Computed values

According to r2SCAN meta-GGA, the sodium calcium yttrium fluoride NaCaYF6 (No. 143) has a density of 4.05 g/cc, an energy relative to competing phases of -6 meV atom⁻¹ and a crystal binding energy relative to isolated atoms of 5.49 eV per atom. At the r2SCAN meta-GGA level, the strontium ruthenium phosphide Sr2RuP (No. 129) shows a mean atomic volume of 32.0 Å3/atom. According to PBEsol+DMFT at 600 K with a fixed double counting, paramagnetic, Mn3Ge2Sb (No. 63) (double counting: fixed, kelvin: 600) has a charge gap of the paramagnetic DMFT solution of 0.0 eV, a DMFT long-time local moment along one axis in the paramagnetic state, maximum over sites of 3.0 μ_B and a maximum DMFT instantaneous local moment √⟨m_z²⟩ of 3.26 μ_B. At the r2SCAN meta-GGA level, monoclinic Cu2SiS3 (No. 9) shows a density of 4.00 g/cc, an energy relative to competing phases of 6 meV atom⁻¹ and a crystal binding energy relative to isolated atoms of 4.10 eV per atom. Experiment gives it a density of 3.63 g/cm³ (low-temperature). According to r2SCAN meta-GGA, the niobium nickel antimonide Nb3Ni4Sb4 (No. 215) has a mean atomic volume of 19.0 Å3/atom. At the r2SCAN meta-GGA level, Li2TiSe2 (P-3m1) shows a mean atomic volume of 18.4 Å3/atom. According to r2SCAN meta-GGA, the manganese iron germanide Mn2Fe2Ge (No. 129) has a magnetization M of 0.00 Bohr magnetons per atom. According to r2SCAN+rVV10, RbRh2NbO6 (P6322) has a formation energy per atom of -1.75 eV per atom. According to r2SCAN+rVV10, CsCrI3 (cesium chromium triiodide) (No. 15) has a density of 4.85 g/cc, an energy relative to competing phases of -6 meV atom⁻¹ and a crystal binding energy relative to isolated atoms of 2.87 eV per atom. According to r2SCAN meta-GGA, U3AsP3 (No. 9) has a density of 9.95 g/cc, an energy relative to competing phases of -6 meV atom⁻¹, a crystal binding energy relative to isolated atoms of 5.39 eV per atom and a total density of states (TDOS) at EF of 0.37 per eV per atom. According to r2SCAN+rVV10, the rubidium thallium selenide RbTlSe (No. 12) has a compression modulus of 20 GPa. According to r2SCAN+U, FeMnBiSrO6 (No. 146) has a maximum on-site magnetic moment of 3.92 μ_B and a μ0M of 0.80 T. At the the RPA on formation and cohesion (on PBEsol's orbitals) level, CaBi2 intermetallic (No. 63) shows a RPA-calculated E_form of -0.57 eV per atom and a cohesive energy in the random-phase approximation of 2.75 eV per atom. At the r2SCAN meta-GGA level, KH4IF4 (Amm2) shows a density of 2.34 g/cc, an energy relative to competing phases of 24 meV atom⁻¹ and a crystal binding energy relative to isolated atoms of 3.15 eV per atom. At the HSE06 hybrid DFT level, ordered RbMg0.5Hg0.5Br3 (No. 83) shows a calculated minimum direct band gap of 2.31 eV. According to r2SCAN meta-GGA, AcBO3 (No. 62) has a formation energy per atom of -3.37 eV per atom. According to r2SCAN+rVV10, hexagonal NiSe (P63/mmc) has a magnetization M of 0.00 Bohr magnetons per atom. According to r2SCAN+U, the cobalt protactinium oxide CoPa2O6 (No. 164) has a maximum on-site magnetic moment of 2.66 μ_B, a μ0M of 0.00 T and an energy of the lowest non-ferromagnetic order relative to the ferromagnetic state of -1 meV per magnetic atom. According to DFT (PBE), V3O2N (P4/mmm) has a mean atomic volume of 10.1 Å3/atom. According to r2SCAN+U, the silver iron oxide Ag3FeO4 (No. 12) has a maximum on-site magnetic moment of 4.00 μ_B, a μ0M of 0.00 T and an energy of the lowest non-ferromagnetic order relative to the ferromagnetic state of -11.5 meV per magnetic atom. At the HSE06 hybrid DFT level, ordered Hg0.5Cd0.5Te (No. 55) shows a calculated energy band gap of 1.05 eV. According to DFT (PBE), CrRhPt2 (P4/mmm) has a density of 15.60 g/cc, an energy relative to competing phases of -15 meV atom⁻¹, a crystal binding energy relative to isolated atoms of 5.45 eV per atom and a total density of states (TDOS) at EF of 1.22 per eV per atom. According to r2SCAN meta-GGA, NaIn2 intermetallic (No. 194) has a formation energy per atom of -0.23 eV per atom. At the DFT (PBE) level, Cs5AuSn4 intermetallic (No. 82) shows a formation energy per atom of -0.30 eV per atom.